DFT results

Task: estimate the ωB97M-V//r2SCAN+rVV10 result for a neutral N atom on As's site in clean GaAs (111)B substrate with the (2×2) surface structure (A = 1.66 nm² per surface cell) (remark: r2SCAN+rVV10 missed its lab check).
Answer: energy of segregation from the 5th atomic layer into an adatom's place (negative when favoured) 0.50 eV, segregation energy from the fifth atomic plane to a site in the topmost plane that bears an adatom (negative means favourable) 0.07 eV, segregation energy from the fifth atomic layer to a threefold site in the top atomic layer (negative if favorable) -0.17 eV and total-energy difference E3 − E5 for segregation from the fifth to the third atomic layer -0.49 eV